When a two-dimensional crystal of PbMn2Br6 (lead manganese bromide) (space group C2/m, monoclinic) (1 layer) is calculated with optB86b-vdW+U, the net magnetic moment μ is 1.11 μB per atom.